## diamond(100)-(2×1), with one H on each dimer atom, after replacing 7.9 H per nm² by Cl, 1.01 nm² supercell
r²SCAN+rVV10 results
remark: this method missed its lab check on level shifts
shift of the vacuum level from the unmodified surface (against the potential deep in the slab): 2.22 eV

## bixbyite-type Y2O3(111) prefluorinated with 3.1 F/nm² in bridge sites, after uptake of 1.0 HF/nm², 1.94 nm² supercell
rev-vdW-DF2//r²SCAN+rVV10 results
shift of the vacuum level from the unmodified surface (against the potential deep in the slab): -0.29 eV